Computed values

clean GaAs(110), reaction H2O(g) → OH* + H* (dissociative adsorption; OH goes to the Ga atom and H to the As atom) at two top atoms that face each other across a trough (bare Ga and bare As), 1.35 nm² cell by RPBE//r2SCAN+rVV10 (remark: r2SCAN+rVV10 missed its lab check on barriers) => activation barrier relative to the adsorbed state 0.91 eV, energy of the transition state above the separated reactants 0.49 eV, reverse barrier 0.21 eV
clean (001) face of TiSi<sub>2</sub> in the C54 structure, surface Ti atom (bonded to H and 8 Si, and to C and Si of the adsorbate; level with the adsorbate-free surface's top heavy atom) beside reacted SiMe3(OMe) (split into C3H9Si (on Si and Ti) and CH3O (on Ti)), surface coverage 0.64 nm⁻² by PBEsol ΔSCF on r2SCAN+rVV10 geometries (remark: its lab check passed, but had no case like this; the thin slab distorts; the surface is metastable, as it has a lower form; its calibration, in a metal, may not carry over; other products may be lower) => Ti 2p3/2 core-level binding energy (CLBE, Fermi-level reference, aligned to one measured peak) 453.82 eV
c-In<sub>2</sub>O<sub>3</sub>, N<sub>O</sub>-Al<sub>In</sub> complex, charge +2, spin 1/2, on the In site with 6 O at a mean 2.19 Å, about C1 symmetry, nucleus: Al with 4 O at 1.85 to 1.96 Å and 1 N at 1.91 Å, part of the defect, 1.91 Å from the atom with the most spin by PBEsol on HSE06 geometries (remark: the isotropic part lacks core polarization) => isotropic component of the aluminum-27 hyperfine interaction -16.4 MHz, ²⁷Al dipolar hyperfine coupling b (A<sub>∥</sub> = a<sub>iso</sub> + 2b) 1.48 MHz
AlN, Ca<sub>Al</sub>-C<sub>N</sub> complex, lowest-energy configuration for each charge state by r²SCAN (remark: not checked against measurements) => algebraically smallest eigenvalue of P<sub>ij</sub>, the elastic dipole tensor, in the -1 charge state with E<sub>F</sub> at the valence-band edge (positive if the crystal expands) 8.3 eV, middle principal elastic dipole moment at charge -1, Fermi level at VBM (sign convention: positive expands the crystal) 28.0 eV, maximum eigenvalue of the elastic dipole tensor P<sub>ij</sub> for q = -1 and E<sub>F</sub> = E<sub>VBM</sub> (positive = expansive) 28.0 eV
solid Os(C14H20Si2) (C14H20Si2 has SMILES C[Si](C)(c1ccc[cH-]1)[Si](C)(C)[c-]1cccc1), molecular crystal, space group P21/c, Z = 4 in the primitive cell by r2SCAN-D4//rev-vdW-DF2 (remark: the same calculation in rev-vdW-DF2 missed its lab check on differences between like compounds) => sublimation energy excluding zero-point and thermal contributions 106.8 kJ mol⁻¹, enthalpy of sublimation at 298 K, estimated as the static sublimation energy minus 2RT 101.8 kJ mol⁻¹, van der Waals (D4) contribution to the static-lattice sublimation energy 71.9 kJ mol⁻¹
SiBr2I2 adsorbed on Si-terminated Mo5Si3(110) by detailed balance with unit sticking on RPBE//rev-vdW-DF2 (remark: the same calculation in rev-vdW-DF2 missed its lab check on binding energies) => lg(k<sub>des</sub>/s⁻¹) at T = 200 °C 12.0, lg(k<sub>des</sub>/s⁻¹) at T = 300 °C 12.9, lg(k<sub>des</sub>/s⁻¹) at T = 400 °C 13.6
reaction SiH<sub>4</sub>* + I* → SiH<sub>3</sub>* + HI* on Sc/Si-terminated ScSi(010) (axes c < a < b) by rev-vdW-DF2 (remark: not checked against measurements) => reaction energy at infinite separation of the adsorbed species 2.14 eV
O vacancy with added NH near the interface of amorphous HfO<sub>2</sub> on amorphous In<sub>2</sub>O<sub>3</sub>, in the amorphous HfO<sub>2</sub>, 0.0 Å away from interface 1 by r²SCAN (remark: one site in one model; a metastable level in HSE06; the glass itself may hold the carrier; the passivant doesn't stay bonded at the defect; the defect moves or rebonds away from this site; a nearby site is lower; a lower state of another sort isn't counted; includes a wider rearrangement of the stack; its depth differs with its charge; the same calculation in HSE06 missed its lab check) => defect level (+4/+3) above E<sub>V</sub> of a-In<sub>2</sub>O<sub>3</sub> 0.44 eV
ferroelectric orthorhombic HfO<sub>2</sub>, V<sub>O</sub>-Ti<sub>Hf</sub> complex, charge +1, spin 1/2, on the O site with 4 Hf at a mean 2.18 Å, about C1 symmetry, nucleus: Hf with 7 O at 2.03 to 2.26 Å, 3.36 Å from the atom with the most spin by DD-PBE0 on HSE06 geometries (remark: hardly checked against measurements for such a metal; the electron may be partly the host's own; the isotropic part lacks core polarization) => ¹⁷⁷Hf isotropic hyperfine parameter a<sub>iso</sub> 11.0 MHz, ¹⁷⁷Hf dipolar HFC A<sub>dip</sub> (A∥ = A<sub>iso</sub> + 2A_dip) -0.32 MHz
Co diffusion along the coincidence interface of Cu(111) with β-Si<sub>3</sub>N<sub>4</sub>(0001), 9:1 supercell match, relative rotation 0°, with the strain (-0.3% and -0.3%) applied to Si<sub>3</sub>N<sub>4</sub> by r²SCAN (remark: this method missed its lab check; an idealized interface) => E<sub>m</sub> of the substitutional Co–Cu vacancy pair along [-101] 1.18 eV, E<sub>m</sub> of the substitutional Co–Cu vacancy pair along [1-21] 1.18 eV, cobalt interstitial or interstitialcy migration barrier in the [-101] direction 1.65 eV, cobalt interstitial or interstitialcy migration barrier in the [1-21] direction 1.65 eV
Ir(CH<sub>2</sub>CHCH<sub>2</sub>)<sub>3</sub>* dissociation to Ir(CH<sub>2</sub>CHCH<sub>2</sub>)<sub>2</sub>(CH<sub>2</sub>CCH<sub>2</sub>)* + H* on NH/Ir(111) with 3.7 NH species/nm², lateral cell area: 1.61 nm² by harmonic transition-state theory on rev-vdW-DF2 (remark: this method missed its lab check on clean surfaces' barriers; counts from the reactant's rearranged layer; the top may be too high, as its layer is in a higher form than the reactant's; the search may have missed a lower arrangement of the layer; the barrier may be too low, as DFT didn't follow the whole path; any barrier to entering the layer is left out; may be too fast, as any rise to the separated fragments isn't counted) => log₁₀ of the reaction probability per gas-surface collision at 300 °C, without blocking by the layer -1.5
In-Ga-Zn oxide (amorphous, 5:1:6 metal atomic ratio), H atom (of a hydroxyl; nearest O at 0.988 and 1.74 Å; its O has In at 2.14 Å (which has 6 O), In at 2.40 Å (5 O)) at an O vacancy holding two H (charge +2; as one H on metal and a hydroxyl; the missing O was bonded to 2 In and 1 Ga; nearest metals Ga at 1.8 Å, In at 2.3 Å, In at 2.4 Å, Zn at 3.4 Å and Zn at 3.7 Å) by r²SCAN (remark: such values missed their lab check, which had only other elements; a learned potential made the glass) => ²H C_Q 0.221 MHz, quadrupolar asymmetry 0.07
reactant complex of the gas-phase reaction Ru(C2H5)Cp(CO)2 + Si(OH)2(OSiH3)2 → Ru(OSi(OH)(OSiH3)2)Cp(CO)2 + C2H6, singlet; second reactant: a molecular model of a geminal silanol; surface modeled: silica by ωB97M-V//ωB97X-D3(BJ) (remark: not checked against measurements) => H<sub>rel</sub> (298 K, separated reactants as zero) -25.9 kJ mol⁻¹
solid C4HF10Sb (SMILES FC(F)(F)[C](F)(F)[SbH][C](F)(F)C(F)(F)F), molecular crystal, space group P21/c, 4 formula units per primitive cell, an ordered model of a disordered crystal by rev-vdW-DF2 (remark: this method missed its lab check on differences between like compounds; melting and decomposition are ignored; this functional's sublimation energies depend on the pseudopotentials) => base-10 logarithm of the vapor pressure in Pa at -100 °C -2.2, base-10 logarithm of the vapor pressure in Pa at -50 °C 1.8, base-10 logarithm of the vapor pressure in Pa at 0 °C 4.3, base-10 logarithm of the vapor pressure in Pa at 25 °C 5.3, sublimation temperature T<sub>sub</sub> at a vapour pressure of 1 mmHg 229 K
a Ge vacancy near the interface of HfO2 on Ge(001), 4.7 Å into the Ge from interface 1, the upper (001) face of Ge against HfO2, at a site bonded to 4 Ge by HSE06 (remark: one site in one model) => total spin magnetization in charge state -4 0.00 μ_B, minimum germanium–germanium separation across the vacancy in the -4 charge state 2.97 angstrom
bare Si(100), with buckled dimers (p(2×2)), N atom (in C8H21N2Si; bonded to H, C and Si, and to Si of the surface) of reacted SiH2(NHtBu)2 (split into C8H21N2Si (on Si) and H (on Si)), coverage 0.42 per nm² by r2SCAN+rVV10 (remark: other products may be lower) => N-H bond distance 1.03 angstrom, N-C bond distance 1.53 angstrom, N-Si bond distance 1.88 angstrom, r(N_ads–Si_surf) 1.95 angstrom, z coordinate relative to the highest non-hydrogen atom of the slab without adsorbate 1.5 angstrom
bare (110)-oriented In<sub>0.5</sub>Ga<sub>0.5</sub>As substrate, etch step *AsH + HCl(g) → Cl (on 1 In) + *AsH-H (HCl splitting its H-Cl bond; once the site has reacted with 1 HCl), 1.46 nm² slab model by RPBE//r2SCAN+rVV10 (remark: not checked against measurements; a barrierless path may exist; the alloy is an ordered stand-in) => activation barrier relative to the adsorbed reactants 0.85 eV, ΔE<sub>TS</sub> vs. isolated reactants 0.62 eV, reverse barrier 0.58 eV
dissociation of adsorbed HCHO into HCO* and H* on Ru(0001) bearing 1.3 1,5-cyclooctadiene per nm², 1.59 nm² cell, cod: 1,5-cyclooctadiene by rev-vdW-DF2 => carbon-hydrogen distance in the activated complex (bond being broken) 1.54 angstrom, ν‡ (magnitude of the imaginary frequency, fixed slab) 692 1/cm, Q<sub>ads</sub>^TS (Bader, net) -0.67 e, zero-point vibrational energy correction to the forward reaction barrier -0.15 eV
the reaction SiCl2* → SiCl* + Cl* on Si-terminated Mo3Si(110) precovered with 11.8 O per nm², 1.35 nm² cell by optB88-vdW//rev-vdW-DF2 (remark: the same calculation in rev-vdW-DF2 missed its lab check on clean surfaces' barriers; the layer has a lower arrangement that the search missed; the saddle has no imaginary mode on a rigid slab; the surface itself rearranges; the layer rearranges into a higher form than its reference, and a lower one may exist; any barrier to entering the layer is left out) => transition-state energy referenced to the vapor-phase reactant -1.39 eV
a single Al adatom on W(211) by transition-state theory on RPBE with PBEsol's prefactor (remark: the same calculation in r2SCAN+rVV10 missed its lab check on barriers) => hopping rate per path in the easiest direction at 25 °C 230000 s⁻¹, hopping rate per path in the easiest direction at 100 °C 6.7e+06 s⁻¹, hopping rate per path in the easiest direction at 250 °C 3.1e+08 s⁻¹, hopping rate per path in the easiest direction at 400 °C 2.6e+09 s⁻¹
free-standing (0001) La<sub>2</sub>O<sub>3</sub> slab (hexagonal, P-3m1) comprising 6 cation layers, indexed on a 3.9 × 3.9 × 6.1 Å cell, 2×2 cell, bare, doped with 1 Hf for La and 1 N for O per 53 Å² cell, dopants in the second cation layer by one-shot HSE06 on r2SCAN+rVV10 orbitals and geometries (remark: the same calculation in r2SCAN+rVV10 missed its lab check) => segregation energy from the film's middle (negative if favorable) -0.301 eV per Hf
bare α-Al2O3(0001), F atom (bonded to Al of the surface) of reacted SF4 (split into F3S (on O) and F (on Al)), coverage 0.73 per nm² by r2SCAN ΔSCF on r2SCAN+rVV10 geometries (remark: not checked against measurements; other products may be lower) => F 1s chemical shift referenced to gas-phase SF<sub>4</sub>, mean of 4 F bonded to S -4.45 eV, initial-state F 1s core-level shift vs. F bonded to S in gas-phase SF<sub>4</sub>, averaged over 4 such atoms -3.51 eV, final-state component of the F 1s core-level shift (CLS) vs. F bonded to S in gas-phase SF<sub>4</sub>, mean of 4 such atoms -0.94 eV
pseudomorphic Si0.5Ge0.5 on Si(001), Ge atom (bonded to 2 Ge at 2.46 Å and 1 Si at 2.46 Å; 2.1 Å from the defect's centre; 4.7 Å into the Si0.5Ge0.5 from the interface) at a Si vacancy (charge -2; 3.5 Å into the Si0.5Ge0.5 from the interface) in a stack by r2SCAN ΔSCF on HSE06 geometries (remark: atoms' shifts narrowly missed their lab check; one small model of the interface) => Ge 2p binding energy shift referenced to the average in the interior of defect-free Si<sub>0.5</sub>Ge<sub>0.5</sub> -0.92 eV
GaAl<sub>3</sub>P<sub>4</sub> [P-43m], Ag<sub>Al</sub> defect, ordered alloy, under the most favorable growth conditions for the defect, Δμ_Ag = 0 eV and Δμ_Al = -1.42 eV relative to the elemental phases by r2SCAN with HSE06 band edges + a polaron self-interaction correction (remark: not checked against measurements) => formation energy at the VBM for charge state -1 3.08 eV, formation energy ΔE<sub>f</sub> with the Fermi level at the center of the bandgap 1.93 eV
[Co(SO<sub>4</sub>)(OH)(H<sub>2</sub>O)<sub>4</sub>](aq), octahedral, singlet, ligand bound by 1 sulfuryl O; ligand, in any protonation state: sulfate by ωB97M-V/SMD//B3LYP-D4 with 12 explicit outer waters => net intrinsic atomic orbital charge of the outer-sphere water molecules 0.15 e
Pd<sub>2</sub>Si [P-62m], B at a vacancy trap on the Si sublattice, ground-state Si site, CN of B = 9 Pd, including the cost of creating the vacancy, B delivered from B<sub>2</sub>H<sub>6</sub> with H<sub>2</sub> evolved, Si to its elemental state by PBEsol on rescaled r2SCAN geometries (remark: not checked against measurements) => solution energy E<sub>sol</sub> excluding zero-point energy 1.84 eV, energy of dissolution (r2SCAN ZPVE included) 1.46 eV
gas-phase dissociative ionization e⁻ + Co(CO)2(NO)(PMe3) → Co(CO)(NO)(PMe3) + CO⁺ + 2 e⁻ by r2SCAN-D4//ωB97X-D3(BJ) (remark: not checked against measurements) => thermodynamic energy threshold E<sub>thr</sub> at 0 K 15.99 eV
Si vacancy defect near the (001) Si/HfO<sub>2</sub> interface, 1.6 Å into the Si from interface 2, the lower (001) face of Si against HfO2, at a site bonded to 4 Si by r²SCAN (remark: one site in one model; one charge is only metastable; includes a wider rearrangement of the stack; a charge may be bound only by the small cell; the same calculation in HSE06 missed its lab check) => -1/-2 trap level above the silicon valence band edge 0.79 eV
Q³ α-cristobalite SiO<sub>2</sub>(101) surface (4.9 SiOH nm⁻²), band of the C-H stretch of CH2 bonded to C and N (the lower in wavenumber of 2 such; 3 modes per cell) at the reacting site after the step O-H* + Hf(NEt2)4 → O-Hf(NEt2)3* + HNEt2, A<sub>cell</sub> = 1.6 nm² by r2SCAN+rVV10 (remark: the product may have lower forms) => ⟨d⟩ of the stretching bonds 1.104 angstrom, Cartesian force constant of the bonded pair projected onto the bond axis 26.6 eV/Å²
rutile SnO2 [P42/mnm], Y on Sn's site, charge 0, spin 1/2, about Cs symmetry, nucleus: Sn with 6 O at 1.99 to 2.14 Å, 2.14 Å from the atom with the most spin by r2SCAN on HSE06 geometries => atomic spin population (Voronoi partitioning) -0.007 electrons
substrate-free ZrO<sub>2</sub> film 6 cation layers thick, cut parallel to the (101) plane of the tetragonal P42/nmc crystal, Miller indices on a 3.6 × 3.6 × 5.2 Å lattice, bare, 1 Al dopant(s) on Zr sites + 1 H interstitial(s) per 45 Å², dopants in cation layer 2 by r2SCAN+rVV10 (remark: not checked against measurements) => average bond-vector distortion on doping, cation layer 1 counted from the dopant side 0.50 angstrom, average bond-vector distortion on doping, cation layer 2 counted from the dopant side 0.32 angstrom, average bond-vector distortion on doping, cation layer 3 counted from the dopant side 0.11 angstrom, average bond-vector distortion on doping, cation layer 4 counted from the dopant side 0.03 angstrom, average bond-vector distortion on doping, cation layer 5 counted from the dopant side 0.02 angstrom, average bond-vector distortion on doping, cation layer 6 counted from the dopant side 0.03 angstrom
NbSi2 [P6222], dissolved Zr, rich limits set by the pure elements or spontaneous vacancies, ignoring other compounds by RPBE on r2SCAN geometries (remark: the same calculation in r2SCAN missed its lab check; this route is in doubt) => Q (V_Nb mechanism, equilibrium, Nb-rich, from the most stable site) 8.11 eV, activation energy for Nb-vacancy-mediated diffusion at equilibrium under Si-rich conditions, referenced to the most stable site 6.53 eV